First-principles data

Formula & Space group & Method & Heat of formation [eV/atom] \\
\hline
Al4As3Sb & Cm & PBEsol & -0.33 \\
Cr2F7O5V2 & C2 & PBE+U & -2.59 \\